First-principles data

Within r2SCAN+rVV10, a (001)-oriented MgTi4N5 surface [Immm] (22.4 Å film) is found to have a γ_surf of 3.5 J/m². Within GGA-PBEsol, a substitutional silicon impurity at the arsenic site (site 2 of 2) in Ba2GeAs2 [P2_1/c] (1 in 16) is found to have a substitution energy of 1.9 eV. Within HSE06, In5Ga3NAs7 [R3] (remark: doubtful: it includes the strain energy of another functional's geometry) is found to have an enthalpy of mixing ΔH_mix from the R3 end members Ga8NAs7 and In8NAs7 of 43.88 meV per atom. Within AM05, a substitutional silicon impurity at the gallium site (site 2 of 3) in InGa2As3 [P-4m2] (1 in 8) is found to have a computed HOMO-LUMO gap of 0.000 eV.